Simulation summary

* Rb3LaAs2O6 (space group P-3m1): HSE calculated band gap 4.8 eV